According to PBEsol+DMFT, CsFe$_2$S$_3$ (space group C2/m, no. 12) has a largest lasting moment of a d shell in the paramagnet of 1.025 μB and a largest instantaneous moment of a d shell of 2.131 μB.
At the PBEsol+DMFT level, a S dopant on an O site (next to 2 Ni) in Y$_2$Ni$_2$O$_7$ (space group Fd$\bar{3}$m, no. 227) (on 1 of 28 sublattice sites) shows a largest lasting moment of a d shell in the paramagnet of 1.039 μB and a largest instantaneous moment of a d shell of 1.492 μB.
At the PBEsol+DMFT level, the (100) facet of Ta$_4$CoSi (space group I422, no. 97) (12.2 Å thick film) shows a largest lasting moment of a d shell in the paramagnet of 0.140 μB, a largest instantaneous moment of a d shell of 1.462 μB and a mass enhancement of the quasiparticles of 1.060.
At the PBEsol+DMFT level, CoPd$_2$ (space group C2/m, no. 12) shows a largest lasting moment of a d shell in the paramagnet of 1.830 μB and a largest instantaneous moment of a d shell of 1.986 μB.
According to PBEsol+DMFT, the (101) facet of MoCu (space group P4/mmm, no. 123) (8.7 Å thick film) has a largest lasting moment of a d shell in the paramagnet of 0.161 μB, a largest instantaneous moment of a d shell of 1.832 μB and a mass enhancement of the quasiparticles of 1.121.
According to PBEsol+DMFT, neutral antisite Ni on the Re sublattice in NiRe$_2$O$_8$ (space group P$\bar{3}$m1, no. 164) (33 atoms per supercell) has a largest lasting moment of a d shell in the paramagnet of 1.680 μB and a largest instantaneous moment of a d shell of 1.803 μB.
According to PBEsol+DMFT, VIn$_{15}$Se$_{16}$ (space group P3m1, no. 156) has a largest lasting moment of a d shell in the paramagnet of 2.221 μB and a largest instantaneous moment of a d shell of 2.529 μB.
According to PBEsol+DMFT, V4N5 (space group I4/m) has a largest lasting moment of a d shell in the paramagnet of 0.165 μB, a largest instantaneous moment of a d shell of 1.656 μB and a mass enhancement of the quasiparticles of 1.283.
At the PBEsol+DMFT level, Ni$_2$B$_2$ClF$_9$ (space group P1, no. 1) (near configuration) (remark: not the ground state) shows a largest lasting moment of a d shell in the paramagnet of 1.939 μB and a largest instantaneous moment of a d shell of 1.954 μB.
At the PBEsol+DMFT level, La$_4$RuIr (space group Cmmm, no. 65) shows a largest lasting moment of a d shell in the paramagnet of 0.030 μB, a largest instantaneous moment of a d shell of 1.446 μB and a mass enhancement of the quasiparticles of 1.010.
According to PBEsol+DMFT, Mn substituting for Mg in Mg2C3 (space group Pnnm) (1 in 16) has a largest lasting moment of a d shell in the paramagnet of 4.599 μB and a largest instantaneous moment of a d shell of 4.646 μB.
According to PBEsol+DMFT, the (10-10) surface of La2RuCo3 (space group P63/mmc) (8.9 Å film) has a largest lasting moment of a d shell in the paramagnet of 0.903 μB, a largest instantaneous moment of a d shell of 1.621 μB and a mass enhancement of the quasiparticles of 1.929.
At the PBEsol+DMFT level, the (001) facet of MnAu$_5$Cu$_6$ (space group Immm, no. 71) (11.8 Å thick film) shows a largest lasting moment of a d shell in the paramagnet of 3.754 μB and a largest instantaneous moment of a d shell of 3.850 μB.
At the PBEsol+DMFT level, the (110) facet of FeNiZn$_2$ (space group P4/mmm, no. 123) (7.4 Å thick film) shows a largest lasting moment of a d shell in the paramagnet of 2.298 μB and a largest instantaneous moment of a d shell of 2.531 μB.
At the PBEsol+DMFT level, a Fe dopant on a Mn site in MnNi$_2$Zn (space group P4/mmm, no. 123) (on 1 of 8 sublattice sites) shows a largest lasting moment of a d shell in the paramagnet of 3.498 μB and a largest instantaneous moment of a d shell of 3.641 μB.
At the PBEsol+DMFT level, TaMn$_4$Cd (space group F$\bar{4}$3m, no. 216) shows a largest lasting moment of a d shell in the paramagnet of 0.843 μB, a largest instantaneous moment of a d shell of 2.172 μB and a mass enhancement of the quasiparticles of 1.975.